First-principles data

Within PBEsol, a neutral Zr monovacancy in ordered Zr0.5Ti0.5N in R-3m (vs. pure elements, 28 atoms/cell) is found to have a defect formation energy of 2.92 eV.
Within LDA, neutral P on the As site (site 2 of 3) in ordered AlAs0.5P0.5 in P3m1 (vs. pure elements, 48 atoms/cell) (remark: doubtful) is found to have a defect formation energy of -0.29 eV.
Within PET-MAD-S 1.6 (machine-learned potential), a neutral Mg monovacancy in ordered Mg0.5Cd0.25Zn0.25O in P4/mmm (vs. pure elements, 32 atoms/cell) is found to have a defect formation energy of 6.45 eV.
A neutral Pt monovacancy (next to 4 S and 2 Se) in Pt3S2Se4 in C2/m (vs. pure elements, 27 atoms/cell) was studied in PET-OMAD-S (machine-learned potential) (remark: doubtful: it includes the strain energy of another functional's geometry), where its defect formation energy equals 3.26 eV.
Neutral Sb on the In site (site 3 of 3) in ordered In0.75Al0.25Sb in P3m1 (vs. pure elements, 32 atoms/cell) was studied in PET-MAD-S 1.6 (machine-learned potential), where its defect formation energy equals 1.46 eV.
A neutral O monovacancy (next to 2 Mg and 4 Zn) in ordered Mg0.25Zn0.75O in Pm-3m (vs. pure elements, 32 atoms/cell) was studied in TPSS (remark: doubtful: it includes the strain energy of another functional's geometry), where its defect formation energy equals 4.76 eV.
A neutral W-on-Te antisite (next to 3 Mo) in WMoSe3Te in P3m1 (36-atom cell, from the pure elements) was studied in rev-vdW-DF2, where its defect formation energy equals 4.46 eV.
Within PET-OMat-S (machine-learned potential), a neutral Zn monovacancy in Cd2ZnS3 in Imm2 (vs. pure elements, 30 atoms/cell) is found to have a defect formation energy of 4.22 eV.
Within MACE-MPA-0 (machine-learned potential), a neutral Ti vacancy in C54 TiGe2 in Fddd (36-atom cell, Ge-rich) is found to have a defect formation energy of 1.30 eV.
A neutral N monovacancy (site 5 of 7) in Hf7ZrCN7 in P1 (vs. pure elements, 32 atoms/cell) was studied in PBEsol (remark: doubtful), where its defect formation energy equals 3.60 eV.
A neutral O monovacancy (site 2 of 3) in thortveitite-type indium disilicate (vs. pure elements, 33 atoms/cell) was studied in LDA (remark: doubtful: it includes the strain energy of another functional's geometry), where its defect formation energy equals 5.89 eV.
Within revPBE+D3(BJ), a neutral interstitial O atom in Be3CS in P3m1 (-1.2% biaxial strain in the (0001) plane of the ordered structure, 35-atom supercell, referenced to the pure elements) (remark: doubtful: it includes the strain energy of another functional's geometry) is found to have a defect formation energy of -1.44 eV.